MACE-MPA-0 (machine-learned potential) predicts that rhombohedral Zn2CdMg2O5 [R3m] has a volume per atom of 13 Å³/atom.

PET-OMAD-S (machine-learned potential) gives trigonal AlInPAs [P3m1] (-0.8% (0001) biaxial strain) a lowest ω_opt(Γ) (< 0 if imaginary) of 61.87 cm^-1.